| Formula | Space group | System | Functional | Longest distance from Si to its first shell of neighbours [Å] | Strain normal to the (100) plane [%] |
|---|---|---|---|---|---|
| RuNiSi$_2$ | P2$_1$, #4 | -0.8% biaxial strain parallel to (100) | DFT-LDA | 2.879 | 0.807 |